Simulation summary

Compound & Space group & System & Functional & Remark & Result \\
\hline
monoclinic hafnia & #14 & Fe interstitial defect (Fe$_\text{i}$), charge -1, spin 1/2, about C1 symmetry, nucleus: Hf with 7 O at 2.08 to 2.28 Å and 1 Fe at 2.74 Å, 2.74 Å from the atom with the most spin & r2SCAN on HSE06 geometries & - & Voronoi spin population of the atom -0.085 electrons \\
Si(111) with one H bonded to every outermost Si atom & - & etch step (*Si)GeH3 → *SiH + GeH2(g) (GeH2 leaving), A = 1.15 nm² per surface cell & r2SCAN+rVV10 & - & length of the newly formed Si-H bond in the product 1.50 angstrom \\
Ir(111) with adsorbed CH$_2$CCCHCH$_2$CHC & - & - & rev-vdW-DF2 & - & smallest bond length between C of the adsorbate and Ir of the surface 1.98 angstrom; longest C-C bond length in the adsorbate 1.53 angstrom \\
Si dangling bond (backed by three N) near the interface of SiO2 on Si3N4 & - & distance from interface 1 into the amorphous Si$_3$N$_4$: 2.0 Å & TASK & one site in one model; the same calculation in HSE06 missed its lab check & (0/-1) charge transition level above the a-Si$_3$N$_4$ VBM 2.61 eV \\
GaAl7N8 & Cm & Ni on Ga's site, an ordered alloy & DD-RSH-CAM & this method missed its lab check & most positive thermodynamically stable charge state 1 e; minimum stable charge state -1 e \\
Si vacancy near the interface of coherently strained Si$_{0.5}$Ge$_{0.5}$ on a Si(001) substrate & - & 0.7 Å into the Si from interface 1, at a site bonded to 1 Ge + 3 Si & HSE06 hybrid DFT & one site in one model & net spin magnetic moment in charge state +2 0.00 μ_B; closest Si···Ge approach across the vacancy at charge state +2 3.56 angstrom \\
aqueous cleavage of the Si-O bond of Si(OSi(OH)3)2F-OSi(OH)3 (a cluster model of SiO2) by HF & - & 3 additional explicit H₂O, etchant at 1 mol L⁻¹, associative reaction path & ωB97M-V/C-PCM//B3LYP-D4 & this method missed its lab check & Gibbs free energy of the reactant complex relative to the separated reactants at 25 °C 20.8 kJ mol⁻¹; Gibbs free energy of the first transition state (Si-F bond formation and H transfer) relative to the separated reactants at 25 °C 63.2 kJ mol⁻¹; relative Gibbs energy of intermediate 1 (adduct, 25 °C, separated reactants = 0) 44.9 kJ mol⁻¹; ΔG‡(TS2, H transfer) measured from the separated reactants at 25 °C 51.3 kJ mol⁻¹; G$_{rel}$ of intermediate 2 (adduct, 25 °C, reference: reactants at infinite separation) 42.4 kJ mol⁻¹; Gibbs energy ΔG of the Si–O bond-breaking transition state TS3 at 25 °C referenced to infinitely separated reactants 43.6 kJ mol⁻¹ \\
gaseous TeHMe & - & name: hydrido(methyl)tellurium & binary-encounter-Bethe (BEB) theory on Hartree-Fock orbitals with an ωB97M-V threshold & not checked against measurements & electron-impact ionisation rate coefficient for Maxwellian electrons at kT = 2 eV 6.6e-16 m³/s; electron-impact ionisation rate coefficient for Maxwellian electrons at kT = 3 eV 3.9e-15 m³/s; electron-impact ionisation rate coefficient for Maxwellian electrons at kT = 5 eV 1.9e-14 m³/s; electron-impact ionisation rate coefficient for Maxwellian electrons at kT = 10 eV 7.9e-14 m³/s \\
the gas-phase reaction WOF4 + SiH4 → W(O)HF3 + SiH3F & - & - & PBE0-D3(BJ) & not checked against measurements & ΔH‡ (298 K), one step, relative to separated reactants 96.3 kJ mol⁻¹; Eyring activation entropy of one step at 298 K and 1 bar, with separated reactants as reference -136 J/(mol K) \\
clean (111) surface of copper in comparison with amorphous SiO$_2$ bearing 4.1 OH per square nanometer & - & initial uptake of tetrakis(dimethylamido)hafnium after the inhibitor 2,2,6,6-tetramethyl-3,5-heptanedione (enol) (100 Pa; a full layer wherever it stays), at 10 Pa precursor & transition-state theory on r2SCAN+rVV10 (no better than guessing on published processes) & this method missed its lab check on sticking probabilities; first steps on ideal surfaces, not a film's selectivity; one patch of a glass that a learned potential made; the limits are for a further step that takes 1 s or no time; the slab has a lower form; this approach missed its lab check on selectivity; uptake on Cu(111) may be too high; uptake on SiO2 is rough & lower estimate of log10 of the relative uptake rate, Cu(111) vs. SiO$_2$, at T = 250 °C 2.7; lower estimate of log10 of the relative uptake rate, Cu(111) vs. SiO$_2$, at T = 350 °C 2.3; upper bound for the uptake rate on Cu(111) relative to that on SiO$_2$, as log10, at 250 °C 13.4; upper bound for the uptake rate on Cu(111) relative to that on SiO$_2$, as log10, at 350 °C 12.4 \\
a 5-layer stack of BN in Ab Bc Ca Bc Cb stacking & - & sites lettered from the bottom, anions in capitals & HSE06 on r2SCAN+rVV10 geometries & not checked against measurements & calculated energy gap 5.51 eV \\
SiCl$_3$F(a) → SiCl$_3$(a) + F(a) on NiSi(111)-Ni/Si & - & - & optB88-vdW//rev-vdW-DF2 & the same calculation in rev-vdW-DF2 missed its lab check; the path may rise further; only an estimate, as no saddle converged & E$_{TS}$ − E$_{IS}$, with the adsorbed reactant as initial state 1.07 eV; apparent activation energy relative to the gas-phase reactant 0.57 eV \\
a-In–Ga–Zn–O with cation ratio In:Ga:Zn = 5:1:6 & - & O atom (bonded to 1 In and 3 Zn; 2.89 Å from the defect) at an O vacancy (charge +2; the missing O was bonded to 1 In, 1 Ga and 2 Zn; nearest metals In at 2.2 Å, Zn at 2.6 Å, Zn at 2.8 Å, Ga at 2.9 Å and Zn at 3.0 Å) & LAK on r2SCAN geometries & such values missed their lab check; a learned potential made the glass; the structure isn't a minimum in HSE06 & C_Q(¹⁷O) -1.77 MHz \\
CuAu-I ordered InGaAs$_2$ & #115 & vacant Ga site (Va$_\text{Ga}$), -3 charge state, (001) monolayer superlattice of In and Ga planes approximating the largely random alloy & r2SCAN meta-GGA & such values missed their lab check, which had only other elements; one k-point can split like atoms by about 0.3 eV & In 3d binding-energy shift from the defect-free crystal in the initial-state approximation (average of 4 atoms 4.0 Å from the defect center) -0.70 eV; In 3d binding-energy shift from the defect-free crystal in the initial-state approximation (average of 4 atoms 4.1 Å from the defect center) -0.72 eV; Ga 2p binding-energy shift from the defect-free crystal in the initial-state approximation (average of 4 atoms 4.1 Å from the defect center) -0.80 eV \\
bare Cu(111) & - & reaction [C4H10O3P]* + MoO2Cl2 → Cl* + [C4H10O3P]MoO2Cl* at a full inhibitor layer of butylphosphonic acid (bound by BuPO3H2 → PC4H10O3* + ½ H2; 5.4 per nm²), less one molecule per cell,, 1.48 nm² cell & optB88-vdW//r2SCAN+rVV10 & not checked against measurements; the reference layer relaxed to a lower form; the top may be a constrained point on the way into the layer & saddle-point energy relative to the isolated reactants -0.06 eV \\
the gas-phase dissociative electron attachment e⁻ + HfMe4 → HfMe3⁻ + CH3 & - & - & PBE0-D3(BJ)//ωB97X-D3(BJ) & not checked against measurements & thermodynamic threshold energy at 0 K 3.05 eV \\